Calculated properties

| compound | space group | case | method | distance from the Cu atom to its nearest neighbour, O (charge +4) [Å] | displacement of the Cu atom from the lattice site (charge +4) [Å] | distance from the Cu atom to its nearest neighbour, O (charge +3) [Å] | displacement of the Cu atom from the lattice site (charge +3) [Å] | distance from the Cu atom to its nearest neighbour, O (charge 0) [Å] | displacement of the Cu atom from the lattice site (charge 0) [Å] |
|---|---|---|---|---|---|---|---|---|---|
| Aurivillius-phase SBT | Cmc2$_{1}$, orthorhombic | Bi-site Cu | HSE06 | 1.78 | 1.00 | 1.79 | 0.97 | 1.81 | 1.21 |